Simulation summary

At the r2SCAN ΔSCF on r2SCAN+rVV10 geometries level, a surface Ta atom (bonded to 10 Ta, and to 3 C of the adsorbate; 0.1 Å below the adsorbate-free surface's top heavy atom) beside reacted hexafluorobutadiene (split into 4 × F (on Ta) and C4F2 (on Ta)) on adsorbate-free Ta(110) (adsorbate coverage of 0.81 per nm²) (remark: its lab check passed, but had no case like this; other products may be lower) shows a Ta 4f7/2 binding energy (referenced to the Fermi level, calibrated to one measured line) of 21.95 eV, a Ta 4f7/2 chemical shift referenced to the substrate's own Ta 4f7/2 line of 0.39 eV, a Ta 4f7/2 BE shift from the substrate line (initial-state part only) of 0.33 eV and a final-state term of ΔE_B(Ta 4f7/2) relative to the substrate peak of 0.06 eV.

At the RPBE ΔSCF on r2SCAN+rVV10 geometries level, a surface Ta atom (bonded to 5 N, and to C of the adsorbate; 0.6 Å below the adsorbate-free surface's top heavy atom) beside intact adsorbed CF3COOH on clean (100) facet of the cubic polymorph of TaN (distorted structure) (adsorbate coverage of 0.65 per nm²) (remark: its lab check passed, but had no case like this; the thin slab distorts; the surface is metastable, as it has a lower form; the slab is probably too thin, so it may be 0.4 eV off; its calibration, in a metal, may not carry over) shows a Ta 4f7/2 binding energy (referenced to the Fermi level, calibrated to one measured line) of 23.42 eV.